PBEsol gives monoclinic Ba2Ta2O7 (C2/m) a polycrystalline transverse sound velocity of 1.662 km s⁻¹ and a Debye temperature from elastic wave velocities of 205.3 K.

PBEsol predicts that monoclinic Mg2ZrTiO6 (P2_1/c) has a polycrystalline transverse sound velocity of 4.600 km s⁻¹ and a Debye temperature from elastic wave velocities of 694.9 K.

MACE-MPA-0 (machine-learned potential) predicts that Ni7Li3Cu2 (Pmm2) has a polycrystalline transverse sound velocity of 2.737 km s⁻¹ and a Debye temperature from elastic wave velocities of 404.5 K.

EAM (force field) gives monoclinic Ni3CoPt2 (Pm) a polycrystalline transverse sound velocity of 1.982 km s⁻¹ and a Debye temperature from elastic wave velocities of 291.2 K.